First-principles data

## CdZnIn4O8 (#160)
r2SCAN+rVV10 results
mean atomic volume: 13.1 A^3/atom